## Pb4SeS2Te (Cmmm)
r²SCAN results
remark: doubtful
directionally averaged hole effective mass (harmonic mean): 0.118 m₀

## KSrSb (P63/mmc)
mBEEF results
directionally averaged hole effective mass (harmonic mean): 0.216 m₀

## Al2BP2As (P3m1)
PBEsol+D3(BJ) results
directionally averaged hole effective mass (harmonic mean): 0.275 m₀

## aluminum scandium indium nitride AlScInN3 (P2/m)
PBEsol results
directionally averaged hole effective mass (harmonic mean): 0.435 m₀
Voigt–Reuss–Hill shear modulus: 132.5 GPa
VRH-averaged elastic modulus E: 328.1 GPa
νH: 0.238
polycrystalline longitudinal elastic wave velocity vl: 8.097 km s⁻¹

## beryllium zinc sulfide Be3Zn2S5 (R3m)
r²SCAN results
directionally averaged hole effective mass (harmonic mean): 0.587 m₀

## Pt2S2ClF3 (P1)
vdW-DF3-opt1 results
directionally averaged hole effective mass (harmonic mean): 2.444 m₀

## IrPTe (P213)
r2SCAN+D3(BJ)-ATM results
directionally averaged hole effective mass (harmonic mean): 0.347 m₀

## Sn4Te2S3Se3 (P3m1)
BEEF-vdW results
remark: doubtful: it relaxed to a cell whose proportions differ from the given one's by over 8%
directionally averaged hole effective mass (harmonic mean): 0.583 m₀
Sn4S5Se3–Sn4Te5Se3 mixing energy (P3m1 endmembers as reference): 8.828 meV per atom

## Sc2Si2Se7 (C2/m)
PBEsol results
remark: doubtful: the gap is so narrow that the bands may be inverted
directionally averaged hole effective mass (harmonic mean): 0.390 m₀

## In5P3As2 (R3m)
r²SCAN results
directionally averaged hole effective mass (harmonic mean): 0.108 m₀

## YInCO (P63mc)
LDA results
directionally averaged hole effective mass (harmonic mean): 0.506 m₀

## Fr2SbIBr4 (I4mm)
r²SCAN results
remark: doubtful
directionally averaged hole effective mass (harmonic mean): 2.647 m₀

## Al2B4AsP3Sb2 (Cm)
PBEsol results
directionally averaged hole effective mass (harmonic mean): 0.281 m₀
Voigt–Reuss–Hill shear modulus: 73.23 GPa
VRH-averaged elastic modulus E: 178.1 GPa
highest Γ-point phonon frequency of the simulation cell: 704.3 cm^-1
AlB2P2Sb–AlB2As2Sb mixing energy (P3m1 endmembers as reference): -23.14 meV per atom
νH: 0.216

## CaHfIrAl intermetallic (F-43m)
SCAN results
remark: doubtful
directionally averaged hole effective mass (harmonic mean): 0.627 m₀

## Sb4Te4I3Cl (Cm)
rVV10 results
directionally averaged hole effective mass (harmonic mean): 0.362 m₀
Voigt–Reuss–Hill shear modulus: 10.99 GPa
VRH-averaged elastic modulus E: 28.38 GPa
νH: 0.291

## Cd2AsBr (I-42d)
PBEsol+D3 results
directionally averaged hole effective mass (harmonic mean): 0.703 m₀

## Cd6ZnS7 (R3m)
r²SCAN results
directionally averaged hole effective mass (harmonic mean): 0.392 m₀

## CuAgCdSnSe4 (I-4)
TASK results
directionally averaged hole effective mass (harmonic mean): 0.210 m₀

## Li2YScSe2S2 (P2/m)
PBEsol results
directionally averaged hole effective mass (harmonic mean): 0.530 m₀
Voigt–Reuss–Hill shear modulus: 32.89 GPa
VRH-averaged elastic modulus E: 81.13 GPa
highest Γ-point phonon frequency of the simulation cell: 335.2 cm^-1
Li2YScSe4–Li2YScS4 mixing energy (P2/m endmembers as reference): 3.971 meV per atom
νH: 0.233

## Pb5S4Se (R-3m)
HISS+SOC results
remark: doubtful
directionally averaged hole effective mass (harmonic mean): 0.079 m₀

## strontium lutetium selenide SrLu2Se4 (Fd-3m)
PBEsol results
remark: doubtful
directionally averaged hole effective mass (harmonic mean): 0.884 m₀

## LaIn2BiTe3S (Pm)
r²SCAN results
directionally averaged hole effective mass (harmonic mean): 0.261 m₀
highest Γ-point phonon frequency of the simulation cell: 223.3 cm^-1

## Ga3AlP2Sb2 (Amm2)
r²SCAN results
directionally averaged hole effective mass (harmonic mean): 0.157 m₀

## CsNO2 (Cm)
PBEsol+D3(BJ) results
remark: doubtful
directionally averaged hole effective mass (harmonic mean): 3.175 m₀

## cesium silver fluoride Cs2AgF3 (Immm)
r2SCAN+SOC results
remark: doubtful
directionally averaged hole effective mass (harmonic mean): 5.040 m₀

## KInSi2O6 (C2/c)
r2SCAN+D3(BJ) results
remark: doubtful
directionally averaged hole effective mass (harmonic mean): 2.892 m₀

## cesium rubidium selenide Cs3Rb5Se4 (Pm)
PBEsol results
remark: doubtful
directionally averaged hole effective mass (harmonic mean): 1.600 m₀

## barium radium palladium oxide BaRaPd2O6 (P3m1)
r2SCAN+D3(BJ) results
remark: doubtful
directionally averaged hole effective mass (harmonic mean): 2.019 m₀

## magnesium vanadium oxide MgVO2 (C2/m)
MGGAC results
remark: doubtful
directionally averaged hole effective mass (harmonic mean): 3.198 m₀

## barium titanium oxide Ba3Ti2O7 (I4/mmm)
optB86b-vdW+U results
remark: doubtful
directionally averaged hole effective mass (harmonic mean): 5.360 m₀

## Na2TlBiI4Br2 (P1)
r2SCAN+D4 results
directionally averaged hole effective mass (harmonic mean): 0.875 m₀

## barium indium tin oxide BaIn2SnO6 (R3)
PBEsol results
directionally averaged hole effective mass (harmonic mean): 2.423 m₀
Voigt–Reuss–Hill shear modulus: 51.20 GPa
VRH-averaged elastic modulus E: 136.0 GPa
C11: 225.7 GPa
C12: 111.1 GPa